Simulation summary

crystal & symmetry & system & method & remark & net μ_spin per cell [μB] & largest atomic spin magnetic moment [μB] \\
\hline
Sb2SSeI2 & #31 & Si-for-Sb substitution (SiSb) (3-fold site), 1/8 substitution & PBE+D3(BJ) & - & 1 & 0.222 \\
W2SSe3 & P-3m1 & neutral W vacancy (next to 6 Se), 36-atom cell & DFT-LDA & doubtful & 0.290 & 0.047 \\
2H-carborundum & - & Al-for-Si substitution (AlSi), 1/18 substitution & GGA-PBEsol & doubtful & 0.302 & 0.022 \\
TiSi3O8 & #71 & F-for-O substitution (FO) (site 2 of 3), 1/24 substitution & PBEsol+U & - & 1 & 0.805 \\
SnSSe & P3m1 & Bi substituting for Se, under -1.2% of biaxial strain in the (0001) plane, 1 in 9 & r2SCAN meta-GGA & doubtful & 0.500 & 0.100 \\
In4P2AsSb & P1 & Sn substituting for Sb, 1 in 4 & GGA-PBEsol & doubtful & 0.125 & 0.012 \\
GeSi5N8 & #6 & neutral Si vacancy defect (VSi) (site 1 of 5), periodic cell with 28 atoms & GGA-PBE & doubtful: the moment doesn't fit the electron count, so bands are partly filled on this k-mesh & 2.864 & 0.563 \\
Zn2SSe & R3m & Bi substituting for Se, 1 in 7 & GGA-PBE & doubtful: the moment doesn't fit the electron count, so bands are partly filled on this k-mesh & 0.812 & 0.444 \\